clean β-Si3N4(0001) surface, surface Si atom (bonded to 3 N, and to N of the adsorbate; 0.2 Å below the adsorbate-free surface's top heavy atom; one of 3 alike) beside reacted Ti(NMe2)4 (split into C6H18N3Ti (on N and Si) and C2H6N (on Si)), adsorbed at a surface density of 0.67 × 10¹⁴ per cm² | r2SCAN+rVV10 (remark: the surface is metastable, as it has a lower form; other products may be lower) | shortest Si-N bond distance 1.72 Å | longest Si-N bond distance 1.80 Å | surface–adsorbate Si–N bond length 1.76 Å